r2SCAN+rVV10 gives Fm-3m Ag(110) on Fm-3m K2SiF6(110), fit 3 a shortest distance across the interface of 2.50 Å and an interface dipole Δ of 0.484 eV.

r2SCAN+rVV10 gives Fd-3m C(110) on Imma Zn2SnO4(100) [spinel (110)] a shortest distance across the interface of 1.42 Å.